- rhombohedral LiSnS2 in R-3m, (10-10)-oriented surface, slab thickness = 4.3 Å: DFT (r2SCAN) (remark: doubtful: a label or description may not fit the structure that was computed) electron affinity χ 4.56 eV
- orthorhombic In5AlP4Sb2 in Pmm2: DFT (r2SCAN) lattice parameter along the a axis 4.261 Å, unit cell dimension b 12.88 Å, cell length c 6.050 Å
- hexagonal NbSe2 in P63/mmc: rVV10 average DOS within approximately ±0.4 eV of the Fermi level 0.650 states/eV per atom
- monoclinic Ca2Ir2RuAu in C2/m: DFT (r2SCAN) mean atomic volume 18.4 Å³/atom
- orthorhombic MgGaAlO4 in Imma: vdW-DF-cx ΔHf -2.70 eV atom⁻¹
- Cu4Zn4Al in I4/mmm, Hg substituting for Zn, 1 in 12: DFT (r2SCAN) substitutional energy 0.98 eV
- SrAgTaS4 in P21/m, (100) surface, 11.8 Å film: WC electron affinity χ 4.13 eV
- hexagonal Ba2Ag2AsSb in P-6m2: hybrid DFT (HSE06) theoretical energy separation between the highest filled and lowest empty states 0.395 eV
- orthorhombic Fe3Ir in Pmmn, (100)-oriented surface, slab thickness = 8.0 Å: HISS (remark: doubtful: it includes the strain energy of another functional's geometry) specific surface energy 1.06 J/m^2
- triclinic NiTa2F12 in P-1, 2D sheet, number of layers: 1: HSE03 magnetic moment 0.13 μ_B/atom
- monoclinic Ru2Si in C2/m, (100)-oriented surface, slab thickness = 9.7 Å: hybrid DFT (HSE06) WF 4.11 eV
- MgZnTe2 in Fdd2: DFT (r2SCAN) CBM effective mass 0.16 mₑ
- TiPSe in Immm: PET-OMAD-S (machine-learned potential) Hill shear modulus 76.51 GPa, Hill-averaged Young's modulus 185.6 GPa, νH 0.213, longitudinal sound speed in the polycrystalline material 6.215 km s⁻¹, transverse wave speed cT in a polycrystalline solid 3.753 km s⁻¹, Debye temperature derived from elastic moduli 489.4 K
- Pb3SnSSe3 in Cm, (010) surface, 10.6 Å film: HSE12+SOC ionization potential (IP) 4.93 eV
- orthorhombic In5Ga3As8 in Pmm2, P on the As site (site 1 of 6), sublattice concentration 1/16: DFT-PBEsol (remark: doubtful) substitutional energy -0.06 eV
- tetragonal MgNbPt2 in P4/mmm, neutral Nb antisite on the Mg site, 32-atom supercell, elemental reference states: DFT-PBEsol defect formation enthalpy ΔHf 1.54 eV